Simulation summary

We ran r²SCAN+rVV10 on a random solid solution of Cd$_{0.75}$Rh$_{0.25}$Se (space group P6$_{3}$mc) (remark: The cell didn't keep the structure that is given, since its atoms lie 0.40 Å (rms) from their sites, so its values are those of a distorted form; One of its two starts of the spins gave no result, and may have been far lower, so its energies are only upper limits) and found that its mixing energy is 122.3 meV per atom, its Ω (regular solution model) is 1.305 eV per shared site, its ρ is 6.11 g/cm3 and its departure of the cell volume from Vegard's law (positive if larger) is -1.3 %.
When a random solid solution of Cd$_{0.636}$Mg$_{0.364}$Se (space group P6$_{3}$mc) is calculated with r²SCAN+rVV10, the mixing energy is 2.5 meV per atom, the Ω (regular solution model) is 0.021 eV per shared site, the ρ is 4.81 g/cm3 and the departure of the cell volume from Vegard's law (positive if larger) is -0.1 %.
We ran r2SCAN on a random solid solution of SrW$_{0.25}$Cr$_{0.75}$O$_{4}$ (space group I4$_{1}$/a) and found that its mixing energy is 4.3 meV per atom, its Ω (regular solution model) is 0.136 eV per shared site, its ρ is 4.65 g/cm3 and its departure of the cell volume from Vegard's law (positive if larger) is 0.3 %.
When a random solid solution of Ti$_{0.75}$Zr$_{0.25}$O$_{2}$ (space group Pbca) is calculated with r2SCAN, the mixing energy is 18.3 meV per atom, the Ω (regular solution model) is 0.293 eV per shared site, the ρ is 4.41 g/cm3 and the departure of the cell volume from Vegard's law (positive if larger) is 0.3 %.
We ran r²SCAN+rVV10 on a random solid solution of Hf$_{0.857}$Mo$_{0.143}$S$_{2}$ (space group P$\bar{3}$m1) and found that its mixing energy is 25.4 meV per atom, its Ω (regular solution model) is 0.622 eV per shared site, its spin magnetisation per atom is 0.06 μ_B/atom, its ρ is 5.85 g/cm3 and its departure of the cell volume from Vegard's law (positive if larger) is 0.7 %.
When a random solid solution of IrSbS$_{0.5}$Te$_{0.5}$ (space group P2$_{1}$3) is calculated with r2SCAN, the mixing energy is 51.4 meV per atom, the Ω (regular solution model) is 0.617 eV per shared site, the ρ is 10.58 g/cm3 and the departure of the cell volume from Vegard's law (positive if larger) is 0.8 %.
When a random solid solution of V$_{5}$S$_{3}$Se (space group I4/m) is calculated with r2SCAN, the mixing energy is 5.7 meV per atom, the Ω (regular solution model) is 0.068 eV per shared site, the spin magnetisation per atom is 0.00 μ_B/atom, the ρ is 4.86 g/cm3 and the departure of the cell volume from Vegard's law (positive if larger) is 4.1 %.
When a random solid solution of Li$_{0.25}$Ag$_{0.75}$TaO$_{3}$ (space group R3c) is calculated with r2SCAN, the mixing energy is 16.9 meV per atom, the Ω (regular solution model) is 0.450 eV per shared site, the ρ is 8.69 g/cm3 and the departure of the cell volume from Vegard's law (positive if larger) is 1.7 %.